CHC(O)CCHO* dissociation to CC(O)CCHO* + H* at the (100) surface of iridium
functional: optB88-vdW//rev-vdW-DF2
remark: not checked against measurements
energy change of the surface reaction, each species adsorbed on its own: 0.36 eV

reaction Hf(cyclo[CCHCHCHCH])(Cp)* → Hf(Cp)* + cyclo[CCHCHCHCH]* on Hf/N-terminated HfN(100)
functional: r²SCAN+rVV10//rev-vdW-DF2
remark: the same calculation in rev-vdW-DF2 missed its lab check; DFT didn't follow the whole path
forward barrier Ea,fwd, referenced to the adsorbed reactant: 1.53 eV